Computed values

| crystal | symmetry | method | mean atomic volume [Å³ per atom] |
|---|---|---|---|
| LiAgB₂C₂ | P3̄m1 | DFT-PBEsol | 8.7 |